Calculated properties

crystal	case	theory	remark	E_ads of the molecule (negative = bound) [eV]
methylated amorphous SiO2 (a model of SiOCH), with 2.8 Si-CH3 and 1.4 OH per nm²	NH3 adsorbed on a full inhibitor layer of acetic acid (bound by AcOH + OH* → C2H3O2* + H2O; 0.7 per nm²), 1.45 nm² cell	rev-vdW-DF2//r2SCAN+rVV10	r2SCAN+rVV10 missed its lab check on layers' densities and losses; one patch of a glass that a learned potential made; the slab may have a lower form	-0.34